First-principles data

monoclinic LiCrB<sub>2</sub>O<sub>5</sub>(OH) (Cc) by r2SCAN+U -> bulk modulus 128 GPa